Computed values

rhombohedral Ca₃MoO₆ (R3̄) by r2SCAN → net magnetic moment μ 0.0 μ_B/atom
monoclinic Hg₃Cd₄O₆(OH)Cl (C2/m) by r2SCAN+rVV10 → net magnetic moment μ 0.0 μ_B/atom
Mg2InSbN4 (Pmn21) by r2SCAN → calculated E_gap 1.5 eV
orthorhombic KV₂Mo₂O₈(AsO₄) (P2₁2₁2₁), (100) slab by r2SCAN+rVV10 → surface energy 0.6 J/m²
cubic Nb₁₅MoCo₁₆Sn₁₆ (I4̄3m) by r2SCAN → ΔE_f -0.3 eV per atom
triclinic Pb₂MoTe₂F₂₆ (P1̄) by r2SCAN+rVV10 → ρ_calc 4.24 g/cc, formation energy with respect to competing phases 38 meV/atom, cohesive energy 3.56 eV per atom
monoclinic LaSc(BO₃)₂ (P2₁/m) by r2SCAN → atomic volume 11 Å³/atom
monoclinic La₂WMoN₆ (Pc), neutral nitrogen vacancy by r2SCAN → net moment change per monovacancy (ΔM_vac) 0.83 Bohr magnetons
spinel Na₂MoO₄ by HSE06 → calculated direct gap E_g^dir 6.16 eV, ρ_calc 3.61 g/cc; vs measured: optical gap 4.57 eV (absorption edge from [F(R)hv]^2 plot, UV-Vis diffuse reflectance), density 3.5 g/cm³
w-BN (P63mc), interstitial H by r2SCAN, against HSE06's band edges → donor depth below E_c 2.76 eV, defect acceptor level above the valence band edge 3.78 eV, min(E_T − E_V, E_C − E_T) for the deepest defect level 2.76 eV, E_f(H_i⁺, E_F = E_VBM) 2.15 eV
MgAl3SnN5 (C2221), (101) surface by r2SCAN → ionization potential (IP) 5.1 eV
monoclinic CaGaAl₃O₇ (C2) by HSE06 → net magnetic moment μ 0.0 μ_B/atom